DFT results

[r2SCAN with HSE06 band edges] InAl3P4 (P-43m), K on In's site, an ordered alloy (remark: a further charge may be stable): minimum stable charge q_min = -2 e
[r2SCAN+rVV10 with HSE06 band edges] alpha-diarsenic tritelluride (C2/m), niobium replacing arsenic, at the 4i position with 6 Te nearest neighbours at 2.87 Å on average (remark: a charge may not be stable; a further charge may be stable; this method missed its lab check): minimum stable charge q_min = -2 e
[HSE06] galena (lead monosulfide), ruthenium in an interstitial position (remark: a lower state may be missing; a further charge may be stable; this method missed its lab check): minimum stable charge q_min = 0.00 e
[HSE06] 2H-MoS2 (P63/mmc), Cl on S's site (remark: this method missed its lab check): minimum stable charge q_min = 0.00 e
[DD-RSH-CAM] trigonal yttrium oxide fluoride, phosphorus replacing yttrium: minimum stable charge q_min = -2 e
[r2SCAN+rVV10 with HSE06 band edges] alpha-dibismuth tritelluride, niobium replacing bismuth (remark: a charge may not be stable; a further charge may be stable; this method missed its lab check): minimum stable charge q_min = -1 e
[r2SCAN with HSE06 band edges] gallium aluminum phosphide Ga3AlP4 (P-43m), zinc in an interstitial position, atomically ordered alloy (remark: a further charge may be stable; a lower state may be missing; the guest may have taken a host atom's site): minimum stable charge q_min = 0.00 e
[r2SCAN with HSE06 band edges] HfZrO4 (P-1), Rh on Zr's site, an ordered alloy (remark: a charge may not be stable; the carriers may be the host's own; a further charge may be stable): minimum stable charge q_min = -5 e
[HSE06] hexagonal molybdenum(IV) telluride, gadolinium replacing molybdenum (remark: a charge may not be stable; not checked against measurements): minimum stable charge q_min = -3 e
[HSE06] magnesium zinc selenide MgZnSe2 (P-4m2), rhodium replacing magnesium, atomically ordered alloy: minimum stable charge q_min = -1 e
[HSE06] Zn4SeS3 (P-43m), B on Se's site, an ordered alloy (remark: a further charge may be stable): minimum stable charge q_min = -2 e
[DD-RSH-CAM] indium aluminum arsenide InAl3As4 (P-43m), molybdenum in an interstitial position, atomically ordered alloy (remark: a lower state may be missing; a further charge may be stable; this method missed its lab check): minimum stable charge q_min = 0.00 e